Computed values

Calculations on Au₂Ag₂Pt (P2/c, #13) (periodic 2/2 multilayer) with GGA-PBEsol yield an average distance d_avg from Au to the 12 nearest atoms of 2.853 angstrom and an average distance d_avg from Ag to the 12 nearest atoms of 2.848 angstrom.